formula  symmetry  functional  remark  energy relative to the composition-weighted average of CuCl and CuBr in their P63mc forms [meV/atom]
Cu2BrCl  Cm  DFT-LDA  doubtful: it includes the strain energy of another functional's geometry  3.235